Computed values

- HfSnO4 [Pmmm]: a fit to the RPA's screening (on r²SCAN's bands) range-separation parameter μ 1.44 Å⁻¹
- half-Heusler RuTeZr: a fit to the RPA's screening (on r²SCAN's bands) range-separation parameter μ 1.42 Å⁻¹
- tetragonal Ga$_2$GeN$_4$Zn [#111]: a fit to the RPA's screening (on r²SCAN's bands) range-separation parameter μ 1.43 Å⁻¹
- RuIn3 [P42/mnm]: a fit to the RPA's screening (on r²SCAN's bands) range-separation parameter μ 1.28 Å⁻¹
- LiVO3 [C2/c]: a fit to the RPA's screening (on r²SCAN's bands) range-separation parameter μ 1.29 Å⁻¹
- orthorhombic F$_2$NbO$_2$Tl [#38]: a fit to the RPA's screening (on r²SCAN's bands) range-separation parameter μ 1.29 Å⁻¹
- alpha-AlNaO$_2$: a fit to the RPA's screening (on r²SCAN's bands) range-separation parameter μ 1.45 Å⁻¹
- trigonal GeO$_6$Se$_2$ [#147]: a fit to the RPA's screening (on r²SCAN's bands) range-separation parameter μ 1.38 Å⁻¹
- monoclinic MgO$_8$P$_2$Sn [#12]: a fit to the RPA's screening (on r²SCAN's bands) range-separation parameter μ 1.45 Å⁻¹
- monoclinic Br$_3$OTa [#12]: a fit to the RPA's screening (on r²SCAN's bands) range-separation parameter μ 1.18 Å⁻¹
- orthorhombic ErLaO$_6$Sc$_2$ [#26]: a fit to the RPA's screening (on r²SCAN's bands) range-separation parameter μ 1.45 Å⁻¹
- tetragonal BrLaO [#129]: a fit to the RPA's screening (on r²SCAN's bands) range-separation parameter μ 1.33 Å⁻¹
- Zn8(NH2)8ClF7 [P1]: a fit to the RPA's screening (on r²SCAN's bands) range-separation parameter μ 1.26 Å⁻¹
- orthorhombic Ba$_2$O$_5$W [#36]: a fit to the RPA's screening (on r²SCAN's bands) range-separation parameter μ 1.33 Å⁻¹
- ZrTiNb2O6N2 [P-1]: a fit to the RPA's screening (on r²SCAN's bands) range-separation parameter μ 1.33 Å⁻¹
- SrAgAs [P63/mmc]: a fit to the RPA's screening (on r²SCAN's bands) range-separation parameter μ 1.24 Å⁻¹
- orthorhombic MgO$_3$Si [#60]: a fit to the RPA's screening (on r²SCAN's bands) range-separation parameter μ 1.43 Å⁻¹
- ZnSi2S [R3m]: a fit to the RPA's screening (on r²SCAN's bands) range-separation parameter μ 1.25 Å⁻¹
- Sc10TaNb9O40 [C2]: a fit to the RPA's screening (on r²SCAN's bands) range-separation parameter μ 1.39 Å⁻¹
- tetragonal Be$_2$SeTe [#122]: a fit to the RPA's screening (on r²SCAN's bands) range-separation parameter μ 1.24 Å⁻¹
- K3NaTa4O12 [R3m]: a fit to the RPA's screening (on r²SCAN's bands) range-separation parameter μ 1.37 Å⁻¹
- trigonal Be$_2$Se$_3$Zn [#156]: a fit to the RPA's screening (on r²SCAN's bands) range-separation parameter μ 1.26 Å⁻¹
- alpha-B$_2$O$_3$: a fit to the RPA's screening (on r²SCAN's bands) range-separation parameter μ 1.48 Å⁻¹
- monoclinic LaS$_4$SbTl$_2$ [#5]: a fit to the RPA's screening (on r²SCAN's bands) range-separation parameter μ 1.20 Å⁻¹